Computed values

crystal & case & theory & remark & smallest-magnitude principal value of the ²⁷Al hyperfine tensor [MHz] & intermediate-magnitude principal component of A(²⁷Al) [MHz] & ²⁷Al principal hyperfine constant Aii (largest in magnitude) [MHz] \\
\hline
wurtzite AlN & Ti–Mg defect pair (Ti_Al–Mg_Al), charge -1, spin 1/2, about Cs symmetry, nucleus: Al with 4 N at 1.85 to 1.90 Å, 3.18 Å from the atom with the most spin, mean of 2 alike & HSE06 & the isotropic part lacks core polarization & 10.1 & 10.9 & 13.4 \\